DFT results

1. amorphous SiO2 with a free OH surface concentration of 1.4 × 10¹⁴ cm⁻², one impact of a neutral 25 eV Ne atom, 0 K slab, normal-incidence trajectory whose line lies 0.34 Å from O 0.6 Å under the top and 1.46 Å from Si 1.2 Å under the top: r²SCAN molecular dynamics (remark: the total energy wasn't well conserved; one trajectory, not a mean; a learned potential made the glass) kinetic energy of the atoms remaining in or on the target in the last MD frame (388 fs) 6.26 eV, rise in the system's potential energy when the run ends at 388 fs 8.35 eV, total energy absorbed by the damping that represents the bulk at the final time of 388 fs 9.86 eV
2. amorphous Al2O3 with fluorine, reconstructed, one impact of a neutral 25 eV Ar atom, normal incidence, aimed 0.1 Å from the highest atom (F), path passing 0.07 Å from F 1.3 Å above the top and 0.98 Å from Al at the top, slab at 0 K: r²SCAN molecular dynamics (remark: one trajectory, not a mean; a learned potential made the glass) kinetic energy of the atoms remaining in or on the target in the last MD frame (325 fs) 6.50 eV, rise in the system's potential energy when the run ends at 325 fs 8.68 eV, total energy absorbed by the damping that represents the bulk at the final time of 325 fs 8.90 eV
3. clean (100) surface of TiN, one impact of a neutral 50 eV Ar atom, along the surface normal, aimed 0.1 Å off the outermost atom (N), line of flight 0.10 Å from N at the top and 0.10 Å from Ti 2.2 Å down from the top, substrate at 0 K: r²SCAN molecular dynamics (remark: one trajectory, not a mean) kinetic energy of the atoms remaining in or on the target in the last MD frame (531 fs) 8.94 eV, rise in the system's potential energy when the run ends at 531 fs 9.19 eV, total energy absorbed by the damping that represents the bulk at the final time of 531 fs 24.80 eV
4. hydroxylated monoclinic HfO2(-111), with 2.3 terminal OH and 2.3 bridging OH per nm², after 4.6 exchanges per nm² of OH for F, one impact of a neutral 25 eV Ar atom, incident along the normal, aimed at a point 0.1 Å from the highest Hf atom, on a line that passes 1.88 Å from F 0.6 Å above the top and 0.10 Å from Hf 0.4 Å below the top, slab at 0 K: r²SCAN molecular dynamics (remark: the total energy wasn't well conserved; one trajectory, not a mean) kinetic energy of the atoms remaining in or on the target in the last MD frame (391 fs) 4.62 eV, rise in the system's potential energy when the run ends at 391 fs 6.20 eV, total energy absorbed by the damping that represents the bulk at the final time of 391 fs 3.91 eV